Computed values

## ordered Mg0.75Zn0.25O(1 1 0) (No. 123), slab thickness = 8.5 Å
PBE+D3(BJ) results
ionisation energy: 4.84 eV

## ZnHg2S2Se (P3m1), (11-20) surface, 6.2 Å film
DFT (PBE) results
ionisation energy: 5.73 eV

## Al2O3 (aluminum oxide) (No. 148), (11-20) facet, slab thickness = 9.6 Å
r2SCAN+D4 results
ionisation energy: 7.64 eV

## InGa2AsSb2(11-20) (No. 156), slab thickness = 8.8 Å
DFT (PBE) results
ionisation energy: 4.69 eV